Simulation summary

Q: What does r2SCAN meta-GGA give for Ti substituting for Al at the Σ5 (310)[001] symmetric tilt grain boundary in θ-CuAl2 (1.1 solute atoms per nm²) (remark: not checked against measurements; may include another fault beside the boundary)?
A: The E_seg (best site, relative to the matching site in bulk CuAl2, negative if bound) is -0.51 eV.